## D022 ZrAl3(100) slab, 7.9-Å-thick slab
LDA results
surface energy γ: 2.02 J m⁻²

## In (Im-3m), (001) surface, 17.2 Å film
GGA-PBEsol results
remark: doubtful: it includes the strain energy of another functional's geometry
surface energy γ: 0.52 J m⁻²
lab value: In (I4/mmm): mean surface energy 0.63 J/m² (generally measured just below the melting point)

## orthorhombic MnIrSi(010) slab (Pnma, orthorhombic), 5.8-Å-thick slab
GGA-PBE results
surface energy γ: 2.13 J m⁻²

## monoclinic HfO2(010) slab, 5.2-Å-thick slab
LAK results
remark: doubtful: it includes the strain energy of another functional's geometry
surface energy γ: 2.89 J m⁻²